First-principles data

HfZrN2O [I4mm] by TPSSh (remark: doubtful: it includes the strain energy of another functional's geometry) -> energy relative to the composition-weighted average of Zr$_{2}$N$_{2}$O and Hf$_{2}$N$_{2}$O in their I4/mmm forms 1.204 meV atom⁻¹